First-principles data

oxygen vacancy in TiN(001)/m-HfO2(010)/TiN(001) stack with 3.7 extra O atoms per nm², N = 9.4×10¹³ cm⁻², 2.0 Å from the electrode's outermost plane at interface 2, site with 2 Hf and 1 Ti bonds / GGA-PBEsol (remark: one site in one model; the defect moves or rebonds away from this site; includes another atom's leaving its site; includes a wider rearrangement of the stack; not checked against measurements) / defect formation energy for electrons exchanged with the electrode Fermi level, with respect to O2 molecules 3.49 eV / energy to scavenge this O into the electrode by exchange with an inner N, which moves towards or into the interface (ΔE < 0 favourable) 4.09 eV / O scavenging energy with this site's O substituting at an already empty N site in the electrode (negative = energy gain) -0.57 eV / E(O moved to nearer interface) − E(O at this site) 1.37 eV